| formula | symmetry | case | method | result |
|---|---|---|---|---|
| dicopper tin trisulfide (Cu₂SnS₃) | Imm2, no. 44 | (010) surface plane, slab thickness = 17.1 Å | SevenNet-l3i5 (machine-learned potential) | surface energy σ 0.22 J/m^2 |
| Cs3KAu2P2 | Pm | - | PET-MAD-S 1.6 (machine-learned potential) | average volume per atom 33.5 A^3/atom |